- Bi2Mg8Te5 (I-4m2, No. 119), neutral vacant tellurium site (Va_Te), Te-rich: r2SCAN+rVV10 formation energy E_f 3.88 eV
- K2Sr2NiAs2S2 (Cmcm, No. 63), neutral vacant sulfur site (Va_S), S-rich: DFT (r2SCAN) formation energy E_f 4.63 eV
- HgCd3Zn2Te2Se4 (P-4m2, No. 115), neutral vacant cadmium site (Va_Cd), Cd-rich: r2SCAN+rVV10 formation energy E_f 2.65 eV
- SrAs3 (C2/m, No. 12), neutral vacant strontium site (Va_Sr), Sr-rich: r2SCAN+rVV10 formation energy E_f 3.89 eV
- NaCrGe2O6 (C2/c, No. 15), neutral vacant oxygen site (Va_O), O-rich: r2SCAN+U formation energy E_f 3.62 eV
- Ag2ZnGeSe4 (I-42m), neutral Ge vacancy, Ge-rich: r2SCAN+rVV10 formation energy E_f 2.79 eV
- YZnWO5 (Pbam), neutral W vacancy, W-rich: DFT (r2SCAN) formation energy E_f 3.08 eV
- Hf2ZrN2 (R-3m, No. 166), neutral vacant nitrogen site (Va_N), N-rich: DFT (r2SCAN) formation energy E_f 3.97 eV
- Mn4Co4Rh4SnSb3 (P-43m, No. 215), neutral vacant cobalt site (Va_Co), Co-rich: DFT (r2SCAN) formation energy E_f -0.12 eV
- RbZnHTe (P21/m, No. 11), neutral vacant zinc site (Va_Zn), Zn-rich: r2SCAN+rVV10 formation energy E_f 0.57 eV
- Pa2CuAu3 (P6/mmm, No. 191), neutral vacant copper site (Va_Cu), Cu-rich: DFT (r2SCAN) formation energy E_f 1.14 eV
- Ta41Si23 (P422, No. 89), neutral vacant tantalum site (Va_Ta), Ta-rich: DFT (r2SCAN) formation energy E_f 0.82 eV
- Hf3Pt12In (P4/mmm, No. 123), neutral vacant hafnium site (Va_Hf), Hf-rich: DFT (r2SCAN) formation energy E_f 4.93 eV
- NiPdAl2Si2 (P-4m2), neutral Ni vacancy, Ni-rich: DFT (r2SCAN) formation energy E_f 2.14 eV
- Hf7Nb2N9 (Fm-3m, No. 225), neutral vacant nitrogen site (Va_N), N-rich: DFT (PBEsol) formation energy E_f 0.81 eV
- Na3Bi3Se4S2 (P-3m1, No. 164), neutral vacant bismuth site (Va_Bi), Bi-rich: r2SCAN+rVV10 formation energy E_f 3.78 eV
- Th2Ir2O7 (Fd-3m), neutral O vacancy, O-rich: DFT (r2SCAN) formation energy E_f 4.20 eV
- Sr6Zn2As2Se5 (R-3m, No. 166), neutral vacant selenium site (Va_Se), Se-rich: r2SCAN+rVV10 formation energy E_f 4.62 eV
- K2ZnSe2 (Ibam, No. 72), neutral vacant zinc site (Va_Zn), Zn-rich: DFT (r2SCAN) formation energy E_f 3.28 eV
- KGaAl2Te4 (C2/c, No. 15), neutral vacant gallium site (Va_Ga), Ga-rich: DFT (r2SCAN) formation energy E_f 0.44 eV
- NiGe(OH)6 (P21, No. 4), neutral vacant oxygen site (Va_O), O-rich: r2SCAN+U formation energy E_f 3.93 eV
- Cs2BeAlTiO4(AsO4) (P21, No. 4), neutral vacant oxygen site (Va_O), O-rich: DFT (r2SCAN) formation energy E_f 2.66 eV
- Pd2Sc2O7 (Fd-3m, No. 227), neutral vacant oxygen site (Va_O), O-rich: DFT (r2SCAN) formation energy E_f 1.89 eV
- Gd25Rh53 (P-6m2, No. 187), neutral vacant rhodium site (Va_Rh), Rh-rich: DFT (r2SCAN) formation energy E_f 1.17 eV
- K3Sr16Sm5As2S22 (Immm, No. 71), neutral vacant sulfur site (Va_S), S-rich: r2SCAN+rVV10 formation energy E_f 5.05 eV
- Ba4La8Zn3SnO20 (P2, No. 3), neutral vacant zinc site (Va_Zn), Zn-rich: r2SCAN+U formation energy E_f 1.82 eV
- B6O (R-3m, No. 166), neutral vacant boron site (Va_B), B-rich: DFT (r2SCAN) formation energy E_f 5.06 eV
- antiperovskite Mg3SbN, neutral vacant nitrogen site (Va_N), N-rich: DFT (r2SCAN) formation energy E_f 3.20 eV
- ordered K0.5Li0.5CaMgMnVP3O12 (P1, No. 1), neutral vacant manganese site (Va_Mn), Mn-rich: r2SCAN+U formation energy E_f 0.74 eV
- Dy5Os2O12 (C2/m, No. 12), neutral vacant oxygen site (Va_O), O-rich: DFT (r2SCAN) formation energy E_f 3.46 eV
- ordered ErW0.125Mo0.875O3 (P-1, No. 2), neutral vacant molybdenum site (Va_Mo), Mo-rich: r2SCAN+U formation energy E_f 0.78 eV
- AlSi2S (P-3m1, No. 164), neutral vacant sulfur site (Va_S), S-rich: hybrid DFT (HSE06) formation energy E_f 4.41 eV